Relaxed structures from a DFT study of an O vacancy near the interface of orthorhombic HfO2(100) on amorphous SiO2

They can include metastable forms and reference structures, such as a clean host or a free molecule. Learned potentials proposed many of the starting structures, and made any amorphous part.

A periodic cell (Hf50O173Si37, charge +2), relaxed in HSE06:
260
Lattice="11.2608 0 0 0.0512 11.2991 0 0 0 25.829" pbc="T T T"
O 9.67 7.987 0.033
O 11.208 10.217 0.05
O 6.736 1.096 0.11
O 2.906 6.014 0.097
O 4.973 7.633 0.21
O 9.301 1.921 0.264
O 0.391 6.799 0.29
O 7.276 8.862 0.282
O 4.903 4.173 0.384
O 2.498 10.941 0.387
Hf 2.409 1.857 0.94
Hf 9.092 4.139 0.943
Hf 1.124 4.998 0.968
Hf 3.587 9.297 1.06
Hf 11.267 8.577 1.218
Hf 6.818 10.71 1.239
Hf 5.893 2.813 1.325
Hf 4.627 5.875 1.29
Hf 10.433 0.623 1.424
Hf 8.207 7.393 1.418
O 8.763 10.737 1.75
O 4.231 1.641 1.776
O 10.883 3.739 1.84
O 6.559 6.216 1.881
O 1.888 8.456 1.868
O 0.943 1.114 2.439
O 2.018 3.399 2.429
O 7.661 3.351 2.398
O 5.309 10.078 2.364
O 3.15 5.583 2.602
O 8.859 5.608 2.578
O 4.168 7.883 2.635
O 9.883 7.929 2.571
O 6.469 1.037 2.702
O 10.996 10.213 2.675
O 0.704 6.177 2.928
O 5.272 4.065 2.99
O 7.48 8.67 2.991
O 3.021 10.717 3.038
O 9.769 1.656 3.093
Hf 4.591 0.542 3.587
Hf 0.253 2.861 3.601
Hf 7.028 5.124 3.633
Hf 2.419 7.329 3.598
Hf 9.236 9.688 3.709
Hf 7.919 1.833 4.003
Hf 3.412 4.085 3.993
Hf 10.261 6.306 4.019
Hf 5.636 8.585 3.95
Hf 1.263 10.863 3.973
O 3.492 1.999 4.462
O 10.308 4.251 4.524
O 5.806 6.531 4.483
O 1.248 8.777 4.494
O 8.07 11.09 4.529
O 0.508 1.313 5.018
O 7.269 3.581 5.036
O 5.049 10.346 5
O 2.742 5.831 5.088
O 9.527 8.104 5.054
O 1.67 3.566 5.216
O 8.43 5.834 5.205
O 3.923 8.082 5.237
O 6.152 1.327 5.303
O 10.67 10.369 5.251
O 9.126 2.054 5.748
O 4.655 4.283 5.705
O 0.172 6.544 5.724
O 6.918 8.826 5.681
O 2.448 11.081 5.724
Hf 0.066 8.629 6.249
Hf 2.284 1.82 6.259
Hf 9.058 4.097 6.273
Hf 4.546 6.349 6.252
Hf 6.815 10.881 6.258
Hf 10.313 0.659 6.594
Hf 5.819 2.897 6.642
Hf 1.345 5.142 6.643
Hf 8.075 7.43 6.579
Hf 3.626 9.668 6.593
O 6.382 6.247 7.117
O 1.903 8.552 7.127
O 4.093 1.783 7.189
O 10.881 3.999 7.176
O 8.628 10.832 7.169
O 0.814 1.177 7.602
O 9.849 7.97 7.632
O 5.372 10.243 7.629
O 7.586 3.465 7.701
O 3.127 5.676 7.673
O 8.73 5.699 7.826
O 4.251 7.979 7.847
O 10.99 10.211 7.805
O 1.959 3.419 7.939
O 6.477 1.192 7.952
O 0.752 6.279 8.342
O 7.487 8.572 8.332
O 9.721 1.783 8.421
O 5.218 3.981 8.425
O 3.048 10.813 8.369
Hf 2.48 7.435 8.847
Hf 4.694 0.67 8.928
Hf 0.155 2.907 8.929
Hf 6.9 5.233 8.883
Hf 9.179 9.739 8.851
Hf 1.201 10.836 9.137
Hf 10.155 6.434 9.157
Hf 7.875 1.954 9.319
Hf 3.395 4.059 9.33
Hf 5.667 8.707 9.264
O 5.666 6.614 9.697
O 1.211 8.781 9.653
O 10.266 4.371 9.832
O 3.488 1.985 9.99
O 8.231 11.261 9.956
O 0.583 1.264 10.14
O 2.708 5.854 10.248
O 9.546 8.173 10.219
O 5.143 10.467 10.218
O 10.65 10.378 10.337
O 7.252 3.739 10.399
O 8.363 5.989 10.388
O 3.851 8.207 10.528
O 6.137 1.49 10.6
O 1.584 3.574 10.664
O 11.253 6.584 11.002
O 6.959 8.958 10.959
O 9.098 2.253 11.139
O 4.603 4.328 11.055
O 2.247 10.87 11.116
Hf 4.432 6.42 11.419
Hf 0.108 8.671 11.394
Hf 2.14 1.604 11.502
Hf 8.995 4.297 11.459
Hf 9.934 0.465 11.643
Hf 6.701 10.967 11.631
Hf 1.223 5.317 11.848
Hf 8.184 7.577 11.81
Hf 5.853 3.069 12.062
O 6.348 6.374 12.171
O 1.777 8.253 12.312
Hf 3.311 9.496 12.261
O 10.79 4.056 12.541
O 8.43 11.101 12.57
O 0.233 1.545 12.703
O 2.987 5.859 12.831
O 9.862 8.184 12.864
O 10.95 10.339 12.91
O 3.437 1.111 12.963
O 8.74 5.825 12.99
O 5.116 10.407 13.017
O 6.06 1.301 13.105
O 7.407 3.818 13.204
O 4.582 7.771 13.151
Si 0.267 2.961 13.437
O 1.868 3.345 13.351
O 7.264 8.29 13.54
O 4.539 3.484 13.605
Si 6.06 7.271 13.558
Si 4.751 0.553 13.726
O 0.788 5.901 13.8
Si 10.299 9.298 13.964
Si 7.706 5.183 14.062
O 2.685 9.932 14.147
Si 2.27 6.204 14.317
Si 3.177 3.602 14.408
O 6.43 6.051 14.621
O 10.94 2.857 14.947
O 0.276 8.797 14.866
O 9.148 9.608 15.075
O 2.909 4.988 15.19
O 2.503 7.523 15.209
Si 1.865 9.016 15.159
O 4.734 0.674 15.364
O 8.589 4.973 15.459
O 2.909 2.486 15.571
Si 10.587 1.735 15.991
O 0.32 0.526 16.097
O 9.058 1.204 16.081
Si 4.157 1.833 16.342
O 5.257 3.053 16.525
Si 9.481 5.809 16.465
O 9.411 7.37 16.505
Si 9.169 9.005 16.567
O 1.779 9.706 16.668
O 10.925 5.095 16.757
Si 0.529 10.574 17.177
O 10.401 9.722 17.347
O 7.764 9.181 17.382
Si 8.679 1.735 17.555
O 10.229 2.645 17.561
O 7.636 2.887 17.567
Si 6.141 3.475 17.783
O 3.745 1.394 17.858
O 6.423 5.056 18.047
Si 10.515 4.243 18.062
O 9.047 5.15 18.15
O 0.624 0.144 18.541
O 8.601 0.647 18.667
Si 7.173 8.73 18.84
Si 7.584 5.629 19.02
O 7.741 7.207 19.043
O 5.594 2.736 19.088
O 5.577 8.654 19.121
Si 4.314 1.768 19.342
O 0.133 4.24 19.357
O 1.056 6.703 19.574
O 1.122 9.356 19.78
O 7.757 9.789 19.913
Si 0.461 10.792 20.014
O 4.808 0.432 20.072
Si 8.679 11.096 20.074
O 3.235 7.998 20.307
O 3.365 2.531 20.405
Si 0.943 5.286 20.352
Si 1.626 7.988 20.412
O 10.165 10.621 20.358
O 7.538 4.949 20.453
Si 4.769 8.419 20.536
O 2.424 4.826 20.692
O 1.052 0.4 21.147
O 4.989 4.47 21.09
O 8.149 0.832 21.181
O 5.527 7.255 21.349
Si 3.522 3.858 21.358
O 4.86 9.674 21.534
Si 4.762 11.265 21.632
Si 6.497 4.5 21.662
O 0.105 5.438 21.709
O 0.946 7.894 21.879
O 6.97 3.029 22.068
O 3.346 0.393 22.319
Si 7.267 1.48 22.36
O 5.915 0.624 22.477
Si 1.779 0.629 22.567
Si 0.427 6.635 22.788
O 6.523 5.546 22.894
Si 5.595 6.891 22.935
O 3.36 3.714 22.961
O 1.464 2.117 23.106
O 4.144 6.686 23.581
O 8.127 1.429 23.721
O 1.669 6.31 23.733
O 10.362 6.805 23.668
O 1.316 10.859 23.667
O 6.302 8.1 23.764
Si 2.538 2.874 24.108
Si 2.879 6.976 24.603
O 3.358 1.78 24.933
O 2.73 8.499 25.102
Si 7.934 1.939 25.227
Si 5.924 8.652 25.227
Si 10.17 6.457 25.263
Si 1.188 11.058 25.251
O 1.879 3.594 25.456
O 10.661 4.821 25.506
O 7.447 3.435 25.578
O 5.244 10.082 25.562
O 0.616 1.229 25.737
O 8.619 5.909 25.804

A periodic cell (Hf50O173Si37, charge +1, net moment 1 μB), relaxed in HSE06:
260
Lattice="11.2608 0 0 0.0512 11.2991 0 0 0 25.829" pbc="T T T"
O 9.67 7.985 0.033
O 11.204 10.222 0.048
O 6.735 1.094 0.101
O 2.909 6.014 0.114
O 9.297 1.908 0.249
O 4.975 7.634 0.226
O 0.387 6.794 0.304
O 7.276 8.861 0.292
O 4.914 4.178 0.38
O 2.494 10.937 0.374
Hf 2.411 1.855 0.935
Hf 9.092 4.129 0.932
Hf 1.125 4.991 0.966
Hf 3.584 9.292 1.055
Hf 11.264 8.58 1.214
Hf 6.815 10.712 1.234
Hf 5.896 2.808 1.312
Hf 4.63 5.871 1.299
Hf 10.43 0.622 1.421
Hf 8.211 7.388 1.419
O 8.759 10.733 1.748
O 4.233 1.64 1.777
O 10.88 3.727 1.834
O 6.563 6.214 1.881
O 1.883 8.456 1.869
O 0.94 1.111 2.439
O 7.659 3.348 2.388
O 2.016 3.397 2.427
O 5.311 10.076 2.365
O 3.153 5.581 2.611
O 8.861 5.602 2.576
O 4.162 7.884 2.637
O 9.887 7.925 2.571
O 6.468 1.036 2.697
O 10.992 10.212 2.672
O 0.705 6.165 2.933
O 5.271 4.064 2.984
O 7.482 8.656 2.998
O 3.018 10.718 3.033
O 9.763 1.653 3.09
Hf 4.59 0.54 3.585
Hf 0.251 2.857 3.599
Hf 7.027 5.12 3.631
Hf 2.415 7.325 3.6
Hf 9.232 9.684 3.709
Hf 7.915 1.828 4
Hf 3.41 4.081 3.995
Hf 10.259 6.3 4.018
Hf 5.633 8.58 3.95
Hf 1.26 10.859 3.971
O 3.487 1.994 4.458
O 10.302 4.245 4.521
O 5.801 6.525 4.479
O 1.242 8.774 4.492
O 8.062 11.085 4.524
O 0.501 1.309 5.014
O 7.264 3.576 5.03
O 5.042 10.342 4.998
O 2.736 5.827 5.089
O 9.521 8.1 5.052
O 1.665 3.561 5.211
O 8.426 5.828 5.202
O 3.918 8.078 5.234
O 10.665 10.364 5.248
O 6.145 1.322 5.297
O 9.118 2.048 5.743
O 4.649 4.278 5.703
O 0.167 6.54 5.723
O 6.911 8.821 5.68
O 2.442 11.076 5.72
Hf 2.276 1.816 6.259
Hf 9.05 4.092 6.274
Hf 4.539 6.346 6.254
Hf 0.057 8.624 6.251
Hf 6.806 10.877 6.259
Hf 10.305 0.653 6.595
Hf 5.811 2.891 6.643
Hf 1.339 5.137 6.644
Hf 8.068 7.423 6.581
Hf 3.618 9.663 6.594
O 6.376 6.238 7.112
O 1.895 8.546 7.125
O 4.086 1.774 7.183
O 10.873 3.992 7.169
O 8.62 10.823 7.162
O 0.807 1.17 7.595
O 9.842 7.962 7.629
O 5.365 10.236 7.627
O 7.579 3.457 7.695
O 3.119 5.671 7.67
O 8.722 5.691 7.822
O 4.241 7.972 7.84
O 10.979 10.205 7.803
O 6.466 1.186 7.946
O 1.951 3.412 7.931
O 0.743 6.27 8.339
O 7.478 8.562 8.326
O 9.711 1.776 8.414
O 5.209 3.971 8.419
O 3.039 10.806 8.365
Hf 4.685 0.668 8.932
Hf 0.148 2.9 8.928
Hf 6.891 5.224 8.887
Hf 2.471 7.427 8.852
Hf 9.167 9.733 8.853
Hf 1.193 10.825 9.14
Hf 10.146 6.424 9.161
Hf 7.866 1.945 9.322
Hf 3.385 4.049 9.335
Hf 5.657 8.698 9.264
O 1.192 8.77 9.646
O 5.653 6.605 9.687
O 10.255 4.359 9.827
O 8.207 11.249 9.938
O 3.474 1.978 9.981
O 0.572 1.256 10.125
O 2.693 5.843 10.242
O 9.534 8.164 10.213
O 5.126 10.46 10.215
O 10.635 10.372 10.335
O 7.243 3.73 10.393
O 8.353 5.978 10.383
O 3.84 8.198 10.515
O 6.123 1.484 10.596
O 1.576 3.562 10.654
O 6.946 8.951 10.949
O 4.596 4.323 11.046
O 11.236 6.57 11.003
O 9.083 2.237 11.134
O 2.229 10.864 11.108
Hf 4.41 6.413 11.419
Hf 0.092 8.662 11.399
Hf 2.115 1.602 11.51
Hf 8.986 4.285 11.466
Hf 6.685 10.96 11.63
Hf 9.931 0.456 11.654
Hf 8.169 7.567 11.809
Hf 1.196 5.294 11.862
Hf 5.84 3.067 12.076
O 6.33 6.367 12.156
O 1.771 8.243 12.289
Hf 3.296 9.495 12.262
O 10.778 4.029 12.537
O 8.416 11.084 12.555
O 0.234 1.533 12.669
O 2.967 5.849 12.825
O 3.427 1.095 12.946
O 9.839 8.185 12.857
O 10.938 10.324 12.903
O 8.727 5.818 12.978
O 5.107 10.399 13.015
O 6.045 1.294 13.104
O 4.569 7.758 13.146
O 7.401 3.814 13.2
O 1.832 3.331 13.36
Si 0.222 2.924 13.471
O 7.245 8.28 13.527
O 4.505 3.478 13.587
Si 6.048 7.252 13.551
Si 4.735 0.545 13.727
O 0.771 5.907 13.789
Si 10.28 9.294 13.97
Si 7.719 5.171 14.08
O 2.664 9.923 14.13
Si 2.251 6.205 14.317
Si 3.147 3.593 14.409
O 6.425 6.035 14.608
O 0.265 8.769 14.84
O 10.845 2.796 14.923
O 9.134 9.6 15.079
O 2.892 4.987 15.182
O 2.491 7.529 15.199
Si 1.841 9.022 15.159
O 4.706 0.668 15.357
O 8.606 4.975 15.456
O 2.902 2.48 15.567
O 8.995 1.214 16.047
O 0.209 0.529 16.09
Si 10.494 1.799 16.139
Si 4.151 1.837 16.347
O 5.25 3.048 16.518
Si 9.495 5.801 16.486
O 9.369 7.363 16.483
Si 9.167 8.989 16.575
O 1.748 9.737 16.642
O 10.982 5.197 16.732
Si 0.489 10.612 17.153
Si 7.908 1.183 17.253
O 7.758 9.172 17.386
O 10.406 9.683 17.352
O 10.568 2.707 17.508
O 7.651 2.767 17.557
Si 6.198 3.427 17.762
O 3.722 1.403 17.858
Si 10.648 4.219 17.99
O 6.487 5.01 18.015
O 9.102 5.121 18.117
O 0.639 0.142 18.531
O 8.55 0.524 18.58
Si 7.198 8.688 18.846
Si 7.654 5.579 18.979
O 7.764 7.166 19.009
O 5.573 2.753 19.08
O 5.597 8.629 19.128
Si 4.3 1.79 19.336
O 0.203 4.333 19.332
O 1.107 6.776 19.608
O 1.146 9.415 19.86
O 7.79 9.706 19.948
Si 0.442 10.841 20.008
Si 8.654 11.074 20.008
O 4.778 0.444 20.064
Si 0.983 5.34 20.343
O 10.152 10.655 20.35
O 3.363 2.553 20.417
O 7.574 4.951 20.439
O 3.264 8.064 20.363
Si 1.657 8.047 20.465
Si 4.811 8.441 20.556
O 2.465 4.883 20.72
O 1.013 0.473 21.144
O 8.094 0.796 21.133
O 5.023 4.469 21.104
Si 3.545 3.882 21.36
O 5.538 7.259 21.369
O 4.953 9.701 21.545
Si 6.542 4.505 21.645
Si 4.761 11.286 21.624
O 0.135 5.47 21.704
O 0.987 7.923 21.938
O 7.032 3.046 22.068
O 3.321 0.348 22.308
Si 7.272 1.482 22.323
O 5.874 0.703 22.477
Si 1.764 0.642 22.551
Si 0.45 6.643 22.797
O 6.558 5.545 22.89
Si 5.617 6.876 22.943
O 3.383 3.723 22.968
O 1.483 2.126 23.122
O 4.168 6.665 23.605
O 8.124 1.404 23.701
O 10.38 6.806 23.676
O 1.291 10.874 23.657
O 1.679 6.291 23.755
O 6.317 8.084 23.782
Si 2.564 2.88 24.108
Si 2.893 6.963 24.608
O 3.38 1.789 24.944
O 2.74 8.488 25.104
Si 7.934 1.928 25.2
Si 5.928 8.646 25.234
Si 1.181 11.065 25.24
Si 10.175 6.454 25.263
O 1.893 3.593 25.462
O 10.665 4.815 25.505
O 7.453 3.427 25.562
O 5.247 10.077 25.563
O 0.616 1.234 25.74
O 8.624 5.905 25.804

A periodic cell (Hf50O173Si37), relaxed in HSE06:
260
Lattice="11.2608 0 0 0.0512 11.2991 0 0 0 25.829" pbc="T T T"
O 9.64 7.993 0.035
O 11.172 10.231 0.047
O 6.705 1.104 0.148
O 2.868 6.025 0.13
O 4.933 7.656 0.215
O 9.267 1.932 0.293
O 0.34 6.783 0.322
O 7.238 8.858 0.282
O 4.852 4.158 0.431
O 2.454 10.94 0.386
Hf 2.4 1.854 0.93
Hf 1.089 4.972 0.942
Hf 9.073 4.137 0.961
Hf 3.551 9.312 1.083
Hf 11.254 8.585 1.203
Hf 4.61 5.893 1.279
Hf 6.806 10.707 1.25
Hf 10.421 0.626 1.429
Hf 5.876 2.813 1.363
Hf 8.192 7.395 1.42
O 4.219 1.617 1.778
O 10.867 3.723 1.844
O 8.754 10.727 1.751
O 6.545 6.201 1.883
O 1.86 8.447 1.893
O 0.943 1.11 2.439
O 7.67 3.341 2.427
O 2.015 3.41 2.418
O 5.316 10.071 2.389
O 3.207 5.584 2.647
O 8.852 5.609 2.583
O 4.155 7.895 2.642
O 9.889 7.92 2.568
O 6.461 1.034 2.72
O 10.992 10.21 2.674
O 0.721 6.143 2.942
O 5.293 4.01 3.039
O 7.482 8.654 2.998
O 3.02 10.697 3.019
O 9.77 1.642 3.106
Hf 4.592 0.528 3.593
Hf 0.264 2.854 3.602
Hf 7.03 5.112 3.647
Hf 2.418 7.314 3.608
Hf 9.242 9.675 3.714
Hf 7.922 1.826 4.016
Hf 3.421 4.075 4.007
Hf 10.271 6.294 4.018
Hf 5.635 8.574 3.959
Hf 1.264 10.853 3.973
O 3.489 1.983 4.454
O 10.309 4.239 4.519
O 5.808 6.519 4.483
O 1.254 8.769 4.501
O 8.075 11.077 4.527
O 0.517 1.302 5.01
O 5.053 10.336 5.008
O 7.278 3.575 5.054
O 2.746 5.821 5.106
O 9.536 8.093 5.053
O 1.675 3.554 5.206
O 8.441 5.822 5.204
O 3.931 8.069 5.24
O 10.681 10.356 5.248
O 6.163 1.314 5.304
O 4.657 4.267 5.715
O 0.18 6.53 5.723
O 6.926 8.811 5.679
O 2.463 11.065 5.709
O 9.134 2.041 5.751
Hf 2.299 1.81 6.259
Hf 9.074 4.088 6.281
Hf 4.558 6.338 6.264
Hf 0.077 8.616 6.256
Hf 6.83 10.87 6.264
Hf 10.325 0.646 6.598
Hf 5.838 2.886 6.649
Hf 1.362 5.129 6.648
Hf 8.088 7.416 6.585
Hf 3.64 9.658 6.599
O 6.401 6.222 7.108
O 1.917 8.542 7.129
O 4.117 1.755 7.176
O 10.902 3.979 7.164
O 8.645 10.805 7.161
O 0.833 1.152 7.575
O 9.868 7.947 7.629
O 5.396 10.222 7.629
O 7.614 3.444 7.703
O 3.148 5.659 7.677
O 8.748 5.683 7.82
O 4.267 7.962 7.838
O 11.002 10.191 7.8
O 6.506 1.172 7.939
O 1.989 3.395 7.907
O 0.773 6.256 8.337
O 7.506 8.548 8.323
O 9.748 1.755 8.415
O 5.245 3.957 8.414
O 3.075 10.796 8.36
Hf 4.732 0.655 8.927
Hf 0.191 2.887 8.926
Hf 6.926 5.211 8.891
Hf 2.504 7.418 8.858
Hf 9.198 9.714 8.858
Hf 1.228 10.795 9.132
Hf 10.177 6.407 9.168
Hf 7.908 1.932 9.327
Hf 3.419 4.037 9.331
Hf 5.686 8.685 9.273
O 1.216 8.746 9.645
O 5.684 6.592 9.674
O 10.281 4.342 9.814
O 8.249 11.232 9.94
O 3.53 1.967 9.97
O 0.649 1.233 10.082
O 2.731 5.832 10.236
O 9.568 8.15 10.213
O 5.164 10.451 10.213
O 10.674 10.357 10.333
O 7.285 3.716 10.387
O 8.389 5.962 10.383
O 3.877 8.188 10.514
O 6.168 1.468 10.581
O 1.61 3.547 10.597
O 6.981 8.932 10.943
O 4.64 4.309 11.031
O 11.272 6.555 10.997
O 9.115 2.215 11.136
O 2.267 10.824 11.105
Hf 4.449 6.402 11.415
Hf 0.127 8.648 11.412
Hf 2.183 1.558 11.485
Hf 9.018 4.273 11.481
Hf 6.718 10.939 11.63
Hf 9.955 0.424 11.655
Hf 1.245 5.274 11.831
Hf 8.207 7.545 11.822
Hf 5.901 3.056 12.069
O 6.364 6.356 12.137
O 1.813 8.221 12.285
Hf 3.331 9.479 12.315
O 10.837 3.994 12.485
O 0.302 1.493 12.581
O 8.445 11.055 12.557
O 3.017 5.816 12.809
O 3.475 1.01 12.939
O 9.878 8.162 12.853
O 10.963 10.296 12.907
O 8.762 5.795 12.98
O 5.174 10.366 13.04
O 6.093 1.272 13.076
O 4.606 7.738 13.141
O 1.93 3.281 13.232
O 7.456 3.802 13.192
Si 0.317 2.884 13.377
Si 6.085 7.22 13.548
O 7.277 8.253 13.525
O 4.563 3.426 13.558
Si 4.801 0.522 13.739
O 0.817 5.838 13.755
Si 10.314 9.26 13.988
Si 7.785 5.144 14.125
O 2.715 9.85 14.188
Si 2.289 6.125 14.302
Si 3.192 3.518 14.359
O 6.449 5.998 14.588
O 11.066 2.701 14.841
O 0.311 8.711 14.82
O 2.917 4.893 15.147
O 9.163 9.576 15.077
O 2.537 7.434 15.191
Si 1.878 8.921 15.192
O 4.798 0.677 15.364
O 2.917 2.372 15.47
O 8.623 4.964 15.491
O 0.372 0.274 15.928
Si 11.049 1.754 16.144
Si 4.163 1.83 16.34
O 9.426 7.323 16.43
O 9.48 1.589 16.497
O 5.149 3.12 16.537
Si 9.141 8.917 16.568
Si 9.364 5.742 16.717
O 1.766 9.525 16.716
O 10.765 4.983 17.001
Si 0.506 10.459 17.128
O 0.536 2.606 17.303
O 7.705 9.132 17.337
O 7.565 3.084 17.433
O 10.371 9.637 17.351
O 3.73 1.369 17.838
Si 8.911 2.316 17.839
Si 6.084 3.567 17.778
Si 10.832 3.705 18.038
O 6.112 5.153 18.157
O 8.66 5.508 18.155
O 0.635 0.055 18.474
O 8.506 1.102 18.819
Si 7.024 8.9 18.815
Si 7.345 5.811 19.021
O 5.579 2.731 19.064
O 5.409 8.911 19.114
Si 4.284 1.803 19.315
O 7.39 7.395 19.254
O 0.229 4.148 19.439
O 1.032 6.701 19.62
O 0.855 9.305 19.836
O 7.62 10.064 19.758
Si 8.522 0.037 20.011
Si 0.34 10.806 19.956
O 4.74 0.482 20.097
O 3.12 8.211 20.326
O 10.041 10.777 20.273
O 3.309 2.585 20.354
Si 0.912 5.261 20.359
Si 1.526 8.008 20.443
O 7.417 5.075 20.454
Si 4.669 8.577 20.537
O 2.418 4.92 20.794
O 0.974 0.383 21.11
O 4.952 4.464 21.13
O 8.072 0.843 21.309
O 5.361 7.348 21.331
Si 3.483 3.873 21.352
O 4.844 9.771 21.614
Si 4.65 0.063 21.66
Si 6.463 4.582 21.664
O 0.072 5.425 21.734
O 0.933 7.883 21.951
O 7 3.149 22.146
O 3.255 0.445 22.321
Si 7.197 1.581 22.402
Si 1.682 0.636 22.525
O 5.787 0.812 22.526
Si 0.388 6.607 22.8
O 6.436 5.647 22.892
Si 5.494 6.971 22.899
O 3.32 3.669 22.96
O 1.367 2.112 23.111
O 4.066 6.738 23.602
O 10.318 6.796 23.683
O 6.214 8.169 23.747
O 1.248 10.868 23.654
O 8.062 1.466 23.767
O 1.595 6.282 23.804
Si 2.479 2.847 24.083
Si 2.81 6.985 24.626
O 3.296 1.756 24.923
O 2.65 8.503 25.15
Si 5.879 8.677 25.227
Si 1.151 11.07 25.235
Si 7.894 1.956 25.263
Si 10.134 6.453 25.267
O 1.85 3.585 25.446
O 10.627 4.807 25.509
O 7.405 3.449 25.634
O 5.208 10.104 25.597
O 0.583 1.237 25.746
O 8.594 5.906 25.818
